First-principles data

At the r2SCAN+rVV10 level, Sn2Si5Ge7 [No. 44] (Imm2 order with 43% unlike pairs) shows a relative energy vs. the Imm2 ordering with 29% heteroatomic pairs of 0.837 meV/atom. At the DFT-PBEsol level, ordered AlP0.75As0.25 [No. 6] shows a mean atomic volume of 21 Å3/atom. At the SevenNet-0 (machine-learned potential) level, Sr2ZrRuO6 [P4/mmm] shows a min. optical phonon freq. at Γ (imag. as negative) of -145.4 cm⁻¹. At the DFT-PBE level, Co7Fe [No. 35] (+2% uniaxial strain along [010]) shows a cell parameter a of 4.965 Å, a unit-cell edge length b of 8.293 Å, a unit cell dimension c of 4.298 Å, a density ρ of 8.790 g/cc, a mean nearest-neighbour (NN) spacing of 2.475 Å and a shortest Co–neighbor distance in the first coordination shell of 2.473 Å. At the HSE06@PBE level, a free-standing 2D crystal of SnS2 shows an ionization energy of 7.4 eV. According to DFT (LDA), CdPt3O6 [No. 65] (remark: doubtful: it includes the strain energy of another functional's geometry) has an E_f of -1.0 eV atom⁻¹. According to rev-vdW-DF2, NbMoTe4 [P-6m2] has a calculated energy gap of 0.0 eV. At the GFN1-xTB (tight binding) level, Nb2MoReS8 [Pmm2] (+1.6% uniaxial strain along [100]) shows a mean density of states in a window of roughly ±0.4 eV centred on EF of 0.368 states/eV per atom, a ΔE vs. the undeformed cell of 1.660 meV/atom and a σ_uniaxial (tensile > 0) of 1.886 GPa.